Within r²SCAN+rVV10, ZrZn<sub>3</sub>Sb<sub>8</sub>O<sub>17</sub> (space group P1, No. 1) is found to have a bulk modulus B of 59 GPa.
Within r²SCAN+rVV10, magnesium platinum antimonide (Mg<sub>5</sub>Pt<sub>5</sub>Sb) (space group P3m1, No. 156) is found to have a bulk modulus B of 124 GPa.
Within r²SCAN+rVV10, niobium oxide (NbO<sub>2</sub>) (space group C2/m, No. 12) is found to have a bulk modulus B of 219 GPa. Experiment gives NbO2 (I41/a) a bulk modulus of 235 GPa.
niobium vanadium oxide (Nb<sub>2</sub>V<sub>4</sub>O<sub>9</sub>) (space group P-3c1, No. 165) was studied in r²SCAN+U, where its bulk modulus B equals 175 GPa.
Within r²SCAN+rVV10, SmNi2As2 (space group I4/mmm) is found to have a bulk modulus B of 129 GPa.
Within DFT-r2SCAN, barium zinc sulfide (BaZn<sub>3</sub>S<sub>4</sub>) (space group I-42m, No. 121) is found to have a bulk modulus B of 54 GPa.
AlSiAsO<sub>5</sub> (space group P-1, No. 2) was studied in DFT-r2SCAN, where its bulk modulus B equals 69 GPa.
TaZr<sub>3</sub>O<sub>3</sub>NS<sub>4</sub> (space group C2/m, No. 12) was studied in DFT-r2SCAN, where its bulk modulus B equals 37 GPa.